r2SCAN gives rhombohedral Li₃SbS₃ (R-3, rhombohedral) (+1% biaxial strain in the (0001) plane) a mh* (harmonic average over directions) of 0.852 m0, a strain-induced change in total energy of 0.781 meV/atom and an average in-plane normal stress (+ tensile, − compressive) of 0.644 GPa. MS0 gives orthorhombic CaSr₂BaS₄ (Cmmm, orthorhombic) (-1% biaxial strain in the (001) plane) a mh* (harmonic average over directions) of 0.603 m0, a strain-induced change in total energy of 2.016 meV/atom and an average in-plane normal stress (+ tensile, − compressive) of -1.077 GPa. r2SCAN+rVV10+SOC gives CCl3F3Sn (C2/m) (remark: doubtful) a mh* (harmonic average over directions) of 3.007 m0. mTASK gives SnO (Pmn21) a mh* (harmonic average over directions) of 0.700 m0.